Calculated properties

With HSE06 on r2SCAN geometries, we obtain for a Zn atom (bonded to 4 O; 3.48 Å from the defect) at an O vacancy holding two H (charge 0; as two H on metals; the missing O was bonded to 2 In and 1 Ga; nearest metals Ga at 1.9 Å, In at 2.0 Å, In at 2.5 Å, Zn at 3.1 Å and Ga at 3.4 Å) in InGaZnO4 (amorphous, quench rate = 3 K/ps) (remark: such values missed their lab check; a learned potential made the glass; the sign means little, as η is near 1) a ⁶⁷Zn C_Q of -21.5 MHz.